compound & symmetry & method & result \\
\hline
ZnAlCrS4 & Imma & DFT (r2SCAN) & average spin moment per Cr atom including induced moments 3 Bohr magnetons \\
rhombohedral Ce2 H4 S1 & R$\bar{3}$m & DFT (r2SCAN) & convex hull distance ΔE$_{hull}$ 0.0 meV/atom; cohesive energy per atom 4.03 eV atom⁻¹; crystallographic density D$_{x}$ 5.37 g/cm3 \\